First-principles data

compound & system & functional & remark & quadrupole coupling C_Q of ¹⁷O [MHz] \\
\hline
amorphous InGaZnO4 & O atom (bonded to 1 Ga and 2 Zn; 2.77 Å from the defect) at an O vacancy holding one H (charge +1; as H on metal; the missing O was bonded to 1 Ga and 2 Zn; nearest metals Zn at 1.8 Å, Zn at 2.6 Å, Ga at 3.5 Å, Zn at 3.6 Å and Zn at 3.6 Å) & HSE06 on r2SCAN geometries & such values missed their lab check; a learned potential made the glass; includes a lasting rearrangement of the glass & 4.29 \\